Calculated properties

At the EAM (force field) level, FePtPdNi (space group R3m) (-1% (10-10) biaxial strain) shows an energy relative to the unstrained cell of 1.995 meV/atom and a mean in-plane stress, positive in tension of -2.470 GPa.